DFT results

- α-cristobalite SiO2(101) with 4.9 single silanols per nm², C atom (in C7H9O3Ru; bonded to H, O and 2 C; one of 2 alike) of the adsorbed product of the step O-Ru(EtCp)* + O3 → O-Ru(EtCpO3)* (earlier: Ru(EtCp)(dmpd) binds at O-H and loses dmpd as Hdmpd; dmpd = 2,4-dimethylpentadienyl), coverage 0.61 per nm²: r2SCAN ΔSCF on r2SCAN+rVV10 geometries (remark: not checked against measurements; the product may have lower forms) core-level C 1s binding-energy shift (relative to C bonded to H, 2 C and Ru in gaseous Ru(EtCp)(dmpd), C-C 1.43 Å, C-Ru 2.22 Å) 2.10 eV, initial-state part of the C 1s shift (relative to C bonded to H, 2 C and Ru in gaseous Ru(EtCp)(dmpd), C-C 1.43 Å, C-Ru 2.22 Å) 2.15 eV, final-state (screening) part of the C 1s shift (relative to C bonded to H, 2 C and Ru in gaseous Ru(EtCp)(dmpd), C-C 1.43 Å, C-Ru 2.22 Å) -0.05 eV
- HfO$_{2}$($\bar{1}$11) (monoclinic, clean surface), C atom (in C6H4N3; bonded to H and 2 C; one of 4 alike) of reacted benzotriazole (split into C6H4N3 (on Hf) and H (on O)), adsorbed at a surface density of 0.76 × 10¹⁴ per cm²: PBEsol ΔSCF on r2SCAN+rVV10 geometries (remark: not checked against measurements; other products may be lower) core-level C 1s binding-energy shift (relative to C bonded to H and 2 C in gaseous benzotriazole, a mean over 4 such atoms) -0.88 eV